Calculated properties

Crystal & Symmetry & Method & Theoretical E$_{gap}$ [eV] \\
\hline
Sr3SnSe4 & P4/mmm & hybrid DFT (HSE06) & 1.0 \\
Co2NiZn & P4mm & hybrid DFT (HSE06) & 0.0 \\